DFT results

- YSb2O4Cl (P4/mmm): HSE calculated Eg^dir 2.48 eV
- HfSeS(100) (No. 216): r2SCAN+rVV10 valence band maximum below the vacuum level 5.8 eV
- CdTl2O2Cl4(001) (No. 12): r2SCAN+rVV10 VBM depth below vacuum (semi-local functional) 7.83 eV, E_vac − E_CBM (semilocal DFT) 6.10 eV
- Ga2AuPd (No. 4): GGA-PBE formation energy from the elements -0.4 eV/atom
- silver antimony ditelluride (No. 123): r2SCAN+rVV10 total magnetic moment per atom 0.0 μB per atom
- La2TeBr2 (No. 166): vdW-DF3-opt2 atomic volume 34 Å3/atom
- ordered Mg0.6Zn0.4F2 (No. 12): r2SCAN, with faces that a learned potential relaxed and DFT didn't 5 nm particle formation energy from slabs optimized with a machine learning potential rather than DFT -3.255 eV/atom
- GaP:Be (35% GaAs, [Be] = 10^18.95 cm⁻³, growth temperature 1000 °C, anion share 0.45): VASP (PBEsol) (remark: in holes, at the solubility limit) log10 of the doping limit in cm⁻³ 20.63
- yttrium palladium bismuthide (No. 129): r2SCAN+rVV10 formation energy from the elements -0.9 eV/atom
- LiMg6Zn2ScO10 (C2/m): r²SCAN formation energy from the elements -2.7 eV/atom
- InLi3Cs2O4 (No. 134): r²SCAN total magnetic moment per atom 0.0 μB per atom
- 3R-NbS2 (R3m): optB86b-vdW formation energy from the elements -1.1 eV/atom [expt.: NbS2 (phase not stated): formation enthalpy = -356 kJ/mol, or -1.23 eV/atom (298.15 K)]